With LDA, we obtain for tetragonal (P42/nmc) HfO2 with Ca on 3.12% of the cation sites and Nb on 6.25% of the cation sites (stress-free, one quasi-random Hf29Nb2CaO64 cell) (remark: not checked against measurements; the tetragonal cell is distorted, and is tetragonal only on average) a smallest of the three pseudocubic lattice parameters of 5.029 Å, an intermediate pseudocubic lattice parameter of 5.037 Å and a largest pseudocubic lattice parameter of 5.082 Å. Calculations on P21/c HfO$_2$ with 3.12% of the cations replaced by Mg, charge-balanced by O vacancies at 1.56% site concentration (clamped to the polar phase's (111) plane at +1% biaxial strain, in its own lowest orientation, one quasi-random Hf31MgO63 cell) with LDA (remark: not checked against measurements) yield a smallest of the three pseudocubic lattice parameters of 4.871 Å, an intermediate pseudocubic lattice parameter of 5.012 Å and a largest pseudocubic lattice parameter of 5.236 Å.